Computed values

r2SCAN gives LaNbSn (space group P4/nmm, no. 129) an occupation n_5s per Sn atom of 1.3, an occupied Sn 5s band centre relative to EF of -7.33 eV, an occupation n_5p per Sn atom of 2.9 and an occupied Sn 5p band centre relative to EF of -2.03 eV.

r2SCAN gives Ba2SrZn2 (space group P4/mbm) an occupation n_5p per Ba atom of 6.0, an occupied Ba 5p band centre relative to EF of -14.22 eV, an occupation n_3d per Zn atom of 10 and an occupied Zn 3d band centre relative to EF of -7.22 eV.